Simulation summary

crystal & space group & case & functional & result \\
\hline
CoGe4 & P3121 & on the lattice of RuGe4 & DFT (PBEsol) & near-Fermi-level density of states (DOS, window half-width ≈ 0.4 eV) 0.311 states/eV per atom; Hill shear modulus 49.39 GPa; Hill-averaged Young's modulus 120.5 GPa; C11 136.5 GPa; C12 44.73 GPa; C13 30.70 GPa \\
rhombohedral PY₅ & R3̄m & - & optPBE-vdW & cell volume per atom 31 Å³/atom \\